| formula | symmetry | case | method | remark | result |
|---|---|---|---|---|---|
| decomposition of adsorbed Rh(acac)3 to adsorbed Rh(acac)2 and adsorbed acetylacetonate on the rhodium (111) surface precovered with 5.1 oxygen atoms per square nanometer | - | 1.57 nm² cell, acac: acetylacetonate | rev-vdW-DF2 | this method missed its lab check on clean surfaces' barriers; DFT didn't follow the whole path; the clean surface's value is doubtful | energy of the transition state less that on the clean surface, both relative to the gas 1.16 eV |
| unsupported (100) nanosheet comprising 6 cationic layers of orthorhombic Pca21-ZrO2 | - | polar axis c, 2×1 cell, bare | r²SCAN+rVV10 | not checked against measurements | surface stress along the cell's 10.12 Å edge (positive if tensile) 0.79 N/m; surface stress perpendicular to the cell's 10.12 Å edge (positive if tensile) 0.80 N/m; magnitude of the shear surface stress along the cell's 10.12 Å edge 5.50 N/m |
| β-silicon nitride | - | erbium replacing silicon | r²SCAN with HSE06 band edges | a further charge may be stable; this method missed its lab check | highest stable charge 0.00 e; lowest stable charge -1 e |
| bare rutile SnO2(110) | - | etch step Cl2(g) → Cl (on 1 O) + Cl (on 1 Sn) (Cl2 breaking its Cl-Cl bond), 1.29 nm² cell | HSE06-D3(BJ)//r²SCAN+rVV10 | not checked against measurements; sensitive to the slab's thickness | adsorption energy before reaction (negative if bound) -0.71 eV; reaction energy (from the separated reactants to the product) -1.44 eV |
| AbC AbC-stacked parallel SnSe2-on-ZrSe2 heterobilayer | - | sites lettered from the bottom, anions in capitals, strained to a common lattice | r²SCAN+rVV10 | not checked against measurements | interlayer spacing between the facing atomic planes 3.096 Å; electrostatic potential step (vacuum above minus below) -11.6 mV; interlayer shear mode of rigid layers 15.8 cm-1; interlayer breathing mode of rigid layers 29.1 cm-1; electron transfer from the lower layer to the upper 0.92 ×10¹² cm⁻² |
| substrate-free alpha-Al2O3 film (R-3c corundum) with (10-10) orientation and 12 layers of cations | - | indexed on a 4.8 × 4.8 × 13.0 Å cell, with 2 × (O added as a peroxide) on each face per 62 Å² cell | r²SCAN+rVV10 | not checked against measurements | mean bond length of O bound to 2 cations (at the surface) 1.74 Å; mean Bader charge of O bound to 2 cations (at the surface) -1.63 e; mean bond length of O bound to 3 cations (at the surface) 1.84 Å; mean Bader charge of O bound to 3 cations (at the surface) -1.65 e; mean bond length of peroxide O bound to 2 cations (at the surface) 1.92 Å; mean Bader charge of peroxide O bound to 2 cations (at the surface) -0.86 e |
| In-Ga-Zn oxide (amorphous, 1:3:2 metal atomic ratio) | - | Ga atom (bonded to 4 O; 3.64 Å from the defect) at interstitial H (charge -1; as H on metal; nearest metals Zn at 1.8 Å, In at 1.8 Å, Ga at 2.6 Å, Zn at 2.9 Å and Zn at 3.0 Å) | r2SCAN | not checked against measurements; a learned potential made the glass; usually not the lowest form at this charge; without the cell's charged background, about 0.2 eV higher per unit of positive charge; with the core hole its sign may differ | initial-state Ga 1s binding-energy shift (relative to its element's mean in the defect-free film) 0.06 eV; initial-state Ga 1s binding-energy shift (relative to the same atom without the defect) -0.03 eV |
| solid Mo(C5H12N2S)2(CO)4 (C5H12N2S has SMILES CN(C)C(=S)N(C)C) | - | molecular crystal, space group P-1, 2 formula units per primitive cell | rev-vdW-DF2 | - | mean Mo-C bond length 1.987 Å; mean Mo-S bond length 2.607 Å; shortest intermolecular O-H contact 2.37 Å; shortest intermolecular C-H contact 2.80 Å; shortest intermolecular S-H contact 2.94 Å |
| copper | Fm-3m, no. 225 | ruthenium impurity atom on the (111) facet, unreconstructed, with the B step (close-packed, with a triangular microfacet), on the vicinal (332) surface with terraces 11.7 Å wide, one Ru per 7.6 Å of step, with Ru as an adatom on the terrace, in an fcc hollow | PBEsol | - | magnetic moment of Ru 2.0 μB |
| OH-terminated α-cristobalite SiO2(101) (single silanols, 4.9 OH/nm²) | - | butanethiol adsorbed, 1.63 nm² cell | r²SCAN+rVV10 | - | shortest distance from the molecule's S to the surface's H 2.18 Å; shortest distance from the molecule's H to the surface's O 2.29 Å; net Bader charge of the adsorbed molecule 0.07 e |
| In-Ga-Zn oxide (amorphous, 2:1:3 metal atomic ratio) | - | Zn atom (bonded to 4 O and 1 H; to 4 O without the defect; 1.86 Å from the defect) at interstitial H (charge -1; as H on metal; nearest metals Zn at 1.6 Å, Zn at 1.9 Å, Zn at 2.1 Å, Zn at 2.3 Å and Zn at 3.0 Å) | r2SCAN | such values missed their lab check; a learned potential made the glass; usually not the lowest form at this charge | quadrupole coupling C_Q of ⁶⁷Zn 15.8 MHz; field-gradient asymmetry η 0.47 |
| dissociative electron capture by Au(OH) to form Au + OH⁻ in the gas phase | - | - | CCSD(T)//ωB97X-D3(BJ) | not checked against measurements | thermochemical threshold energy at 0 K 0.60 eV |
| O⁻ formation from gaseous IO2 by electron-induced ion-pair dissociation, leaving IO⁺ | - | - | PBE0-D3(BJ)//ωB97X-D3(BJ) | not checked against measurements | thermochemical threshold energy at 0 K 10.71 eV |
| gaseous BiI2 | - | - | PBE0-D3(BJ) | - | Bi-I distance (centre to ligand) 2.780 Å; intrinsic atomic orbital charge on the central Bi 0.42 e; Bader charge on the central Bi 0.70 e |
| zirconium trialuminide | I4/mmm, no. 139 | zirconium self-interstitial, in an open site, not as a dumbbell, lowest such form found, D023 structure | r²SCAN + dilute-defect thermodynamics with r²SCAN vibrations | not checked against measurements | log10 of the equilibrium concentration per lattice site at 400 °C (stoichiometric crystal) -26.3; log10 of the equilibrium concentration per lattice site at 400 °C (0.2 at.% excess Al) -34.9; log10 of the equilibrium concentration per lattice site at 400 °C (0.2 at.% excess Zr) -19.3 |
| Si0.5Ge0.5 (001) surface, 2×1 reconstruction, no adsorbates | - | reaction SiH2Cl2(g) → SiHCl2* + H* (dissociative adsorption) at the two atoms of one dimer (bare Si and bare Si), 2.46 nm² cell | transition-state theory on HSE06-D3(BJ)//r²SCAN+rVV10 | r2SCAN+rVV10 missed its lab check on barriers; one random arrangement of the alloy | log10 of the rate of crossing the barrier in s⁻¹ (from the gas at 1 Torr, per free site, 400 °C) 3.4; log10 of the rate of crossing the barrier in s⁻¹ (from the gas at 1 Torr, per free site, 600 °C) 3.0; log10 of the rate of crossing the barrier in s⁻¹ (from the gas at 1 Torr, per free site, 800 °C) 2.7; log10 of the rate of crossing the barrier in s⁻¹ (from the gas at 1 Torr, per free site, 1000 °C) 2.6; log10 of the rate constant of crossing the barrier in s⁻¹ (from the adsorbed state, 400 °C) 10.7; log10 of the rate constant of crossing the barrier in s⁻¹ (from the adsorbed state, 600 °C) 10.9 |